DFT results

According to revTPSS, NbFe2In [Fm-3m] (+1% isotropic strain within the (110) plane) has a density of states within about 0.2 eV of the Fermi energy of 0.245 states/eV per atom, an avg. Fermi velocity v_F of 1.396 10⁵ m/s, a strain energy per atom of 3.120 meV per atom and a ⟨σ_∥⟩ (tension positive) of 3.896 GPa.

According to DFT (PBEsol), Rb2SCl6 [Fm-3m] (under uniaxial strain of +0.5% in the [111] direction) has a strain energy per atom of 0.021 meV per atom and a tension-positive uniaxial stress of 0.118 GPa.

At the DFT (PBEsol) level, chalcopyrite MgGeSb2 shows a mean atomic volume of 31.1 A^3/atom.

According to HSE06 hybrid DFT, V2In3 [C2/m] has a lowest optical-branch frequency at the BZ center (negative for an imaginary mode) of 68.84 1/cm.

At the HSE06 hybrid DFT level, Mn3Zn2Al [Cmmm] shows a calculated band gap of 0.00 eV.

At the r2SCAN meta-GGA level, V3Pd2 [I4/mmm] shows a density of states within about 0.4 eV of the Fermi energy of 0.852 states/eV per atom.

According to r2SCAN meta-GGA, La2Co4Bi3As [Amm2] has a mean atomic volume of 21.9 A^3/atom.

At the HSE06 hybrid DFT level, CsScSSe [R3m] shows a calculated band gap of 2.41 eV.